Computed values

MgN8Si2Sn2Zn3 (C2) | HSE06@PBE | calculated band gap: 2.7 eV
GaGe2SbTe5 (P3m1), pressure: 3 GPa | DFT (PBEsol) | calculated band gap: 0.0 eV
AlAsGaSb (R3m), (10-10)-plane biaxial strain: +1% | HSE06@PBE | calculated band gap: 0.9 eV
Au4C3 (gold carbide) (R-3m) | PBE+D3(BJ) | calculated band gap: 0.0 eV